| Compound | Space group | System | Method | Remark | Result |
|---|---|---|---|---|---|
| N3TiYZr | P3m1 | - | GGA-PBEsol | - | mass density 6.43 g/cm^3; energy above the convex hull of competing phases 78 meV per atom; density of states at the Fermi level 0.33 per eV per atom |
| BSnTi2 | P63/mmc | spin-orbit: if heavy | Ziman's formula (on r2SCAN's electron-phonon coupling, with PBEsol's spin-orbit correction) | - | temperature coefficient of the phonon-limited resistivity at 300 K (r2SCAN, with any spin-orbit correction) 0.415 % per K |
| AlGaO3 | R-3 | - | G0W0@r2SCAN (with r2SCAN's spin-orbit coupling added) | - | calculated minimum direct band gap (G0W0+SOC) 7.29 eV; calculated Eg,dir − Eg (G0W0+SOC) 0.16 eV |
| As2Cs2Ga2O9 | P-1 | - | r²SCAN | - | rigidity modulus 16 GPa; modulus of elasticity in tension 41 GPa |
| FeAl3 | P42/mnm | (001) surface, no spin | r²SCAN | may be polar | E_surf 2.06 J/m^2 |
| AsAu2SbTe2 | Cc | temperature: 600, bands: hse06, carriers: holes, doping: 19 | AMSET without the carriers' screening of phonons (r2SCAN's bands fitted to HSE06's, with spin-orbit coupling) | - | Fröhlich scattering rate for holes in the pristine material at 600 K 13.9 per ps; Seebeck coefficient calculated with AMSET at 600 K and a hole concentration of 10¹⁹ cm⁻³ 404 uV/K |
| Ba2O6SbSn | P4/mmm | - | r2SCAN+rVV10 | - | formation energy from the elements -2.40 eV atom⁻¹ |
| N2Pa2Sn | I4/mmm | - | r²SCAN | - | formation energy from the elements -1.55 eV atom⁻¹ |
| CrLiO2 | Pnma | - | r²SCAN | - | calculated Eg (direct) 2.81 eV |
| HfPd2S4Se2 | P-3m1 | start: r²SCAN, carriers: electrons | G0W0@r2SCAN | - | electron effective mass m* from single-shot GW along the axis of smallest mass 0.62 m0; G₀W₀ conduction-band effective mass in the heavy-mass direction 3.81 m0; assured G0W0 electron DOS effective mass 2.19 m0; electron complexity factor (G0W0) 9; assured electron Fermi-surface complexity factor Nv*K* at the G₀W₀ level 7.7 |
| Ni2O8Te3 | P1 | - | r2SCAN+U | - | largest atom-resolved magnetic moment 1.70 μ_B; magnetization 0.00 T; E(lowest non-FM order) − E(FM) -8.3 meV per magnetic atom |
| CuO | C2/c | temperature: 300 | Boltzmann equation in r2SCAN+U | - | r2SCAN+U BTE mode-averaged phonon linewidth normalized by frequency at 300 K 0.76 %; relative contribution of phonon coherences to the lattice thermal conductivity at 300 K (BTE, r2SCAN+U) 0.52 % |
| PbGeTe2 | R3m | (10-17) surface | r²SCAN | - | E_surf 0.22 J/m^2 |
| C2Hf3N(01-14) surface | P-3m1 | - | r²SCAN | - | electron work function 3.01 eV |
| HfIn3O6 | R-3 | - | r²SCAN | - | magnetic moment 0.00 μ_B/atom |
| Ni5MnTi2O12 | R3 | - | r2SCANh | - | magnetic moment 0.00 μ_B/atom |